DFT results

[r2SCAN+rVV10] LaZrSe₃ (Cmcm): absorption of a small sphere in water (400 to 700 nm) = 6.1 μm²/μm³, absorption of a small sphere in water (700 to 1350 nm) = 9.0 μm²/μm³
[r2SCAN meta-GGA] Ca₄Mg₃Ag (P4/mmm): absorption of a small sphere in water (400 to 700 nm) = 38 μm²/μm³, absorption of a small sphere in water (700 to 1350 nm) = 6.8 μm²/μm³